{"compound": "Mg-doped Σ13 (510)[001] symmetric tilt grain boundary in fcc Cu", "system": "substituting for Cu 1.9 Å from the boundary plane, one solute atom per 0.98 nm²", "method": "r²SCAN", "remark": "this method missed its lab check", "impurity segregation energy with respect to the substitutional position in bulk Cu (negative = attractive) [eV]": -0.20}
{"compound": "Ru at the Cu(111)/TiN(111) coincidence interface with N-terminated TiN", "system": "one solute atom per 0.66 nm², matched at 4:3 surface cells, rotated by 30°, TiN strained by -2.4% and -2.4%", "method": "RPBE", "remark": "not checked against measurements; an idealized interface, with no sites tried inside the TiN; the two sides sheared, so it depends on the coverage", "E_seg at the most favorable segregation site, relative to a substitutional site in bulk Cu (negative if bound) [eV]": -0.35}